According to r2SCAN+rVV10, CaP2O6N2H6 in P21/c has a volume of 9 Å³ per atom.